Simulation summary

## pristine bixbyite-type Y2O3(111), surface Y atom (bonded to 5 O, and to Cl of the adsorbate; 1.1 Å below the adsorbate-free surface's top heavy atom; Y-O 2.17 to 2.55 Å, Y-adsorbate Cl 2.91 Å) beside reacted HfCl4 (split into Cl3Hf (on O and Y) and Cl (on Y)), adsorbate coverage of 0.52 per nm²
r2SCAN ΔSCF on r2SCAN+rVV10 geometries results
remark: its lab check passed, but had no case like this; other products may be lower; less sure for a transition metal in a compound
Y 3d5/2 relative binding energy (substrate line set to zero): 0.74 eV
Y 3d5/2 initial-state shift vs. the substrate line: 0.72 eV
screening component of the substrate-referenced yttrium 3d5/2 binding-energy shift: 0.02 eV